DFT results

- TiSi, (001) film, about 10 Å thick: LDA lattice parameter along the a axis 3.590 angstrom, b lattice parameter 6.402 angstrom, mean nearest-neighbour distance 2.429 angstrom, thickness d from the bottommost to the topmost atom 9.039 angstrom